According to PBEsol, Nb_4 cluster on the clean Ti-terminated TiN(111) surface (lowest-energy structure found, unreacted with the surface) (remark: the same calculation in r2SCAN+rVV10 missed its lab check; includes a change of the slab's own moment; the program warned about an electronic state; the slab's magnetism may be an artefact) has a binding energy per atom relative to free atoms (positive = bound) of 6.93 eV.
At the rev-vdW-DF2 level, a 5-atom Sn cluster on a free monolayer of MoS2, with one top S in 16 missing (lowest form found, unreacted with the surface) (remark: the same calculation in r2SCAN+rVV10 missed its lab check; the program warned about an electronic state) shows a binding energy per atom relative to free atoms (positive = bound) of 3.05 eV.
According to PBEsol, an adsorbed tin cluster of 3 atoms on clean TaC(100) (lowest-energy structure found, unreacted with the surface) (remark: the same calculation in r2SCAN+rVV10 missed its lab check; the program warned about an electronic state) has a binding energy per atom relative to free atoms (positive = bound) of 3.87 eV.